Computed values

- Rh4TaMg3 in Pmmm: DFT (r2SCAN) average Bader volume of Mg 5.2 Å3, average Bader volume of Ta 13.1 Å3, average Bader volume of Rh 23.1 Å3
- Hf7SiO16 in P1: DFT (r2SCAN) modulus of elasticity in shear 72.7 GPa, E-modulus 191 GPa, ν 0.32, ρ_calc 9.46 g/cc, bulk modulus under hydrostatic loading 167 GPa, universal anisotropy index A^U 1.2